First-principles data

TiSiC2 [P3m1], -3% uniaxial strain along [0001], other dimensions held
functional: MACE-MPA-0 (machine-learned potential)
strain energy E_s: 9.569 meV/atom
applied uniaxial stress (σ > 0 for tension): -8.561 GPa

Ti3Co3Ge2Si [P-62m], +0.5% biaxial strain in the (0001) plane
functional: PBEsol
volume per atom: 13.1 Å^3/atom

VS2 [P-3m1], +3.6% biaxial strain in the (0001) plane
functional: LDA
total density of states (TDOS) at E_F: 0.991 states/eV per atom
average Fermi velocity: 2.581 10⁵ m/s
avg. in-plane stress (+ = tension): 7.364 GPa

TiV3Co4Si4 [Pm], +1.6% uniaxial strain along [100]
functional: PBEsol
D(E) averaged from about 0.4 eV below to about 0.4 eV above E_F: 0.745 states/eV per atom
strain energy E_s: 2.297 meV/atom
applied uniaxial stress (σ > 0 for tension): 3.960 GPa